Computed values

Calculations on a surface Mg atom (bonded to 5 O, and to F of the adsorbate; 2.2 Å below the adsorbate-free surface's top heavy atom; one of 2 alike) beside reacted hexafluorobutadiene (split into C4F5 (on Mg and O) and F (on Mg)) on clean MgO(100) slab (coverage 0.71 per nm²) with r2SCAN on r2SCAN+rVV10 geometries (remark: other products may be lower) yield a Bader charge of Mg (ground state) of 1.67 e, a Bader charge of Mg (with the core hole, counting its charge) of 2.29 e and a range of the initial-state Mg 2p3/2 shifts over the like atoms (highest less lowest) of 0.19 eV.